DFT results

Formula & Space group & Case & Method & Remark & Result \\
\hline
Cu (copper) & No. 225 & atomic nitrogen adsorbed on the (111) surface, unreconstructed vicinal (332), close-packed B-type steps (triangular microfacet), terrace width 11.7 Å, one N per 7.6 Å of step length, N in an fcc site at the step, bound to 2 step-edge and 1 terrace Cu & PBEsol & not checked against measurements & energy relative to its best terrace site -0.27 eV \\
α-quartz silicon(IV) oxide & - & magnesium–hydrogen complex (Mg$_{\mathrm{Si}}$–H$_{\mathrm{i}}$), charge 0, spin 1/2, about C1 symmetry, nucleus: Mg with 4 O at 1.80 to 1.99 Å, part of the defect, 1.89 Å from the atom with the most spin & PBEsol on HSE06 geometries & - & quadrupole coupling eQVzz/h of ²⁵Mg -19.2 MHz; net spin on the atom (in its Voronoi cell) -0.005 electrons \\
wurtzite gallium mononitride & No. 186 & hydrogen–hydrogen complex (H$_{\mathrm{i}}$–H$_{\mathrm{i}}$), charge 0, C3v symmetry, local vibrational mode: the 3rd highest of 3, mainly a rattling of the whole H2 molecule & r²SCAN & - & harmonic wavenumber 903 cm-1 \\
InGaZnO$_{4}$ (indium gallium zinc oxide) & No. 10 & gallium-site platinum, ordered cation arrangement, net magnetization 1 μB (q = 0), 0 μB (q = -1) & r²SCAN & - & mass-weighted displacement ΔQ between the charge states (0/-1) 3.37 amu^½ Å; largest displacement of an atom between the charge states (0/-1) 0.32 Å \\
the gas-phase insertion Al(CH3)3 + SiF2 → Al(SiF2CH3)(CH3)2 & - & - & r²SCAN-D4//ωB97X-D3(BJ) & - & reaction enthalpy at 298 K -149.2 kJ/mol \\
amorphous carbon-doped silicon oxide (SiCOH) with a methyl/Si molar ratio of two thirds (represented by Si$_{27}$C$_{18}$O$_{45}$H$_{54}$) & - & reaction Si-CH3 + HF → Si-F + CH4 of one molecule with one Si-CH3 bond, pre-reaction complex at one 1.83 Å Si–C bond chosen for a low-energy transition state, attacked Si bonded to 3 O and 1 C, leaving C bonded to 3 H and 1 Si at 110°, 111° and 113° to that bond & r²SCAN+rVV10 & the glass is a bond-switching model & distance from the attacked Si to the leaving C 1.83 Å; distance from the attacked Si to the molecule's F 3.55 Å; distance from the molecule's F to the transferred H 0.96 Å; distance from the leaving C to the transferred H 3.27 Å \\
monoclinic Hf$_{0.5}$Zr$_{0.5}$O$_{2}$, space group P21/c, doped with calcium (9.38% of cation sites) and containing 4.69% compensating oxygen vacancies & - & no applied stress, one SQS realization with cell contents Zr$_{15}$Hf$_{14}$Ca$_{3}$O$_{61}$ & HSE06 on r²SCAN+rVV10 geometries & not checked against measurements; a more distorted form of the stress-free polar phase is lower & highest filled level relative to the polar Pca21 phase's (aligned at the anions) -0.10 eV; lowest empty level relative to the polar Pca21 phase's (aligned at the anions) -0.11 eV \\
gaseous SbBr2 & - & - & PBE0-D3(BJ) & - & dipole moment 2.07 D; HOMO energy -6.27 eV; calculated HOMO-LUMO gap 2.88 eV; zero-point energy 3.6 kJ/mol; standard entropy at 298 K 331 J/(mol K); harmonic wavenumber of the strongest infrared band 255 cm-1 \\
Ru5 cluster adsorbed on clean NiAl(110) & - & prior to any reaction with the substrate & r²SCAN+rVV10 & this method missed its lab check; its magnetic state differs between methods & energy of the heaped or upright form less the flat-lying form 0.83 eV \\
m-hafnium(IV) oxide & - & interstitial hydrogen, spin magnetic moments of 1 and 0 μB in charge states 0 and -1, respectively & HISS & one charge is never the lowest (negative U); the host also self-traps holes; such values missed their lab check & vertical emission energy if radiative (hole capture at charge -1) 1.43 eV; vertical photoionization energy (hole release from charge 0) 5.43 eV \\
a-Ga$_{2}$O$_{3}$ containing one V_O & - & 180-atom cell, configuration 5, Fermi energy at the conduction band edge, ½O$_{2}$ reference & HISS & a learned potential made the glass; not checked against measurements; corrected for the glass's own relaxation & formation energy at the most stable site (charge +2) 3.93 eV; formation energy at the most stable site (charge 0) 2.92 eV \\
pristine W(110) & - & surface W atom (bonded to H and 10 W; level with the adsorbate-free surface's top heavy atom) beside intact adsorbed acetone, surface concentration Γ = 0.88 nm⁻² & RPBE ΔSCF on r²SCAN+rVV10 geometries & its lab check passed, but had no case like this & core-level W 4f7/2 binding energy (from the Fermi level, calibrated to one measured line) 31.17 eV; core-level W 4f7/2 binding-energy shift (relative to the substrate's own line) -0.23 eV \\
gas-phase reaction GaH2Cl → GaH2 + Cl & - & - & a collision-limit estimate on ωB97M-V//PBE0-D3(BJ) & not checked against measurements & log10 of an upper bound on the high-pressure rate constant in s⁻¹ (200 °C) -32.6; log10 of an upper bound on the high-pressure rate constant in s⁻¹ (300 °C) -24.1; log10 of an upper bound on the high-pressure rate constant in s⁻¹ (400 °C) -18.1 \\
SiH2Cl2 adsorbed on Si/Ti-terminated Ti5Si3(0001) & - & - & detailed balance with unit sticking on RPBE//rev-vdW-DF2 & the same calculation in rev-vdW-DF2 missed its lab check on binding energies; its magnetic state may differ from rev-vdW-DF2's; the program warned about an electronic state; some starts fell apart, so it may be short-lived & log10 of the desorption rate constant in s⁻¹ (200 °C) -0.1; log10 of the desorption rate constant in s⁻¹ (300 °C) 2.9; log10 of the desorption rate constant in s⁻¹ (400 °C) 5.0 \\
bare Ru(0001) surface & - & reaction HfCp2Cl2 → Hf(C5H5)2Cl* + Cl* (HfCp2Cl2 = dichlorobis(cyclopentadienyl)hafnium) at a full inhibitor layer of butanethiol (bound by BuSH → C4H9S* + ½ H2; 5.7 per nm²), less one molecule per cell,, 1.57 nm² supercell, gas pressure 10 Pa & transition-state theory on rev-vdW-DF2//r²SCAN+rVV10 & not checked against measurements; a product has no bond to the surface, and might desorb; its electronic state is in doubt; the product can fall back, so it assumes a further step that takes 1 s; with estimated vibrations & log10 of the net rate per site in s⁻¹, ignoring competing reactions (150 °C) -26.0; log10 of the net rate per site in s⁻¹, ignoring competing reactions (250 °C) -21.5; log10 of the net rate per site in s⁻¹, ignoring competing reactions (350 °C) -18.6 \\
a (100) superlattice of rutile TiO2 and GeO2 & - & 3 and 3 cation planes in turn, stress-free, space group P2/m, the ideal rutile cell's axes, single domain at 0 K and fixed strain & PBEsol & the same calculation in r2SCAN+rVV10 missed its lab check; undoped rutile TiO2 comes out much too soft & lowest principal static permittivity 29.6; middle principal static permittivity 48.5; highest principal static permittivity 204 \\
Ag5 cluster adsorbed on clean InP(110) & - & most stable 3D or vertical isomer & r²SCAN+rVV10 & - & shortest Ag-Ag distance within the cluster 2.66 Å; shortest distance to a surface P atom 2.39 Å; net Bader charge on the cluster 0.13 e; net Hirshfeld spin moment on the cluster 0.4 μB; adhesion energy against the free cluster frozen in this shape (positive if bound) 5.49 eV \\
one Cu atom filling a single Ru vacancy 1.3 Å beneath the Al-terminated (100) facet of RuAl & - & - & BEEF-vdW on rescaled rev-vdW-DF2 geometries & the same calculation in rev-vdW-DF2 missed its lab check on pure metals & substitution energy (Cu taken from solid Cu, Ru returned to solid Ru) 0.84 eV; segregation energy (from the like site 4.3 Å deep, negative if this site is favored) 0.59 eV \\
gas-phase reaction Zn(NEt2)2 + H2S → Zn(NEt2)(SH) + HNEt2 & - & - & transition-state theory on r²SCAN-D4//PBE0-D3(BJ) & not checked against measurements; the reactants first form a complex; the barrier from the reactants' complex may be much higher & log10 of the rate per molecule in s⁻¹ under 100 Pa of the co-reactant (200 °C) 3.7; log10 of the rate per molecule in s⁻¹ under 100 Pa of the co-reactant (300 °C) 3.5; log10 of the rate per molecule in s⁻¹ under 100 Pa of the co-reactant (400 °C) 3.3 \\
bare tetragonal SrTiO3(001), TiO2-ended & - & etch step *OH + *OH → *O + H2O(g) (H2O forming from OH and a neighbouring OH; once the site has reacted with 2 HBr), 1.21 nm² cell & RPBE//r²SCAN+rVV10 & not checked against measurements; the initial surface may have a lower form & reaction energy (to the separated products) 1.02 eV; reaction energy (to the adsorbed products, before desorption) 0.61 eV \\
amorphous oxide of In and Ga in the atomic ratio 1:1 & - & O atom (bonded to 2 In and 1 Ga; 3.55 Å from the defect) at interstitial H (charge +1; as a hydroxyl; nearest metals In at 2.6 Å, Ga at 2.8 Å, In at 2.8 Å, Ga at 3.0 Å and Ga at 3.0 Å) & HSE06 on r²SCAN geometries & such values missed their lab check; a learned potential made the glass & quadrupole coupling C_Q of ¹⁷O 5.21 MHz \\
Mo on Ti's site in amorphous Ti35Al15N50 & - & mean over sites & RPBE on r²SCAN geometries & not checked against measurements; a learned potential made the glass; the electronic state varies in some hops; sites were chosen for an easy hop of the host's atom & barrier to hop into a neighbouring Ti vacancy 0.77 eV \\
aqueous reaction Si(NH$_{2}$)$_{2}$NH(SiH$_{2}$NH)$_{3}$ (ring cluster model of silicon nitride) + HF with Si–N cleavage at Si(NH$_{2}$)$_{2}$-NH & - & 3 extra explicit H2O, [etchant] = 1 M, associative alternative to the lowest pathway found & ωB97M-V/SMD//B3LYP-D4 & this method missed its lab check; ωB97M-V's Si-N barriers are far below those from measured etch rates & Gibbs energy barrier at 25 °C (largest rise from the reactants or any minimum reached first) 68.4 kJ/mol \\
reaction CH$_{3}$COOH + Si(OH)(OSiH$_{3}$)$_{3}$ → Si(OSiH$_{3}$)$_{3}$(OC(O)(CH$_{3}$)) + H$_{2}$O in aqueous solution & - & pure water as a continuum only, non-dissociated solutes at 1 mol/L & PBE0-D3(BJ)/SMD//B3LYP-D4 & checked against only a few measurements & Gibbs energy of reaction at 25 °C 24.4 kJ/mol \\
AlN (wurtzite), B content 16.7% of cation sites & - & ε = +2% (biaxial), (0001) film, Al$_{40}$B$_{8}$N$_{48}$ SQS supercell, collective wurtzite-to-wurtzite inversion via the layered-hexagonal geometry & PBEsol & not checked against measurements & switching barrier 275.4 meV per formula unit; energy of the reversed state relative to the start, with the dopants left in place 1.4 meV per formula unit \\
SiF$_{4}$/anatase-TiO$_{2}$(101), clean surface & - & coverage 0.86 per nm², reacted: split into SiF3 (on O and Ti) and F (on Ti), 1 Si-F bond opened & ωB97M-V//r²SCAN+rVV10 & not checked against measurements; other products may be lower & reactive adsorption energy from the gas (negative if exothermic) -1.28 eV \\
gaseous TaOF2 & - & name: difluorooxotantalum & ωB97M-V//ωB97X-D3(BJ) & - & change in the cation's energy on relaxing from the neutral's geometry -0.50 eV; change in the anion's energy on relaxing from the neutral's geometry -0.02 eV \\
perovskite-type KNbO$_{3}$ & - & orthorhombic Amm2 film, (001) epitaxy, isotropic in-plane strain +1%, pseudocubic b ≥ a & PBEsol & the same calculation in r2SCAN+rVV10 missed its lab check; the cell is polar, so this may be a frozen ferroelectric's response; r2SCAN+rVV10 missed a lab check of how strain shifts anatase's soft mode & soft-mode frequency along a 243 cm-1; soft-mode frequency along b 243 cm-1; soft-mode frequency along c 77 cm-1; soft-mode share of the ionic permittivity along a 0.22; soft-mode share of the ionic permittivity along b 0.22; soft-mode share of the ionic permittivity along c 0.98 \\
corundum (aluminum(III) oxide) & - & interstitial hydrogen, charge -1, atom: Al with 1 H at 1.65 Å and 6 O at 1.87 to 2.16 Å, 1.6 Å from the defect & PBEsol ΔSCF on r²SCAN geometries & such values missed their lab check, which had only other elements & core-level Al 2p binding-energy shift (relative to the perfect crystal) -0.57 eV \\
Pb$_{2}$ZrTiO$_{6}$ (lead zirconate titanate 50/50) & No. 160 & interstitial phosphorus & r²SCAN & - & distance from the P atom to its nearest neighbour, O (charge +5) 1.62 Å; distance from the P atom to its nearest neighbour, O (charge +3) 1.58 Å; distance from the P atom to its nearest neighbour, O (charge -1) 1.68 Å \\
H-free amorphous silicon oxycarbide with 9 at.% C (Si$_{42}$C$_{10}$O$_{64}$ model) & - & one CH4 molecule & transition-state theory on r²SCAN on r²SCAN+rVV10 geometries & not checked against measurements; the glass is a bond-switching model; uncertain by an order of magnitude or more; a real film may be far more permeable & log10 of the permeability in mol/(m s Pa) (dilute gas, 200 °C, median over 5 cells) -32.0; log10 of the permeability in mol/(m s Pa) (dilute gas, 400 °C, median over 5 cells) -27.0; log10 of the permeability in mol/(m s Pa) (dilute gas, 900 °C, median over 5 cells) -21.9 \\
protonolysis reaction WCl$_{6}$(g) + HI(g) → WCl$_{5}$I(g) + HCl(g) & - & - & r²SCAN-D4//ωB97X-D3(BJ) & the same calculation in ωB97M-V missed its lab check on transition metals' reaction enthalpies & reaction enthalpy at 298 K 12.4 kJ/mol \\